Ca2Cu3AlGe4 (space group P-4m2), neutral Ge-on-Cu antisite (8-fold site), 30-atom cell / PBEsol / N(E) within ~0.4 eV of E_F 0.247 states/eV per atom